First-principles data

1. SnS:Na (N_Na = 10^17.5 cm⁻³, T_growth = 350 °C, anion share = 1): VASP (PBEsol with hybrid band edges) (remark: an upper limit) log₁₀ of the concentration of compensating charges in cm⁻³ 12
2. WSe2:Nb (N_Nb = 10^19.6 cm⁻³, T_growth = 1100 °C, anion share = 0.3): VASP (PBEsol) (remark: an upper limit) log₁₀ of the concentration of compensating charges in cm⁻³ 12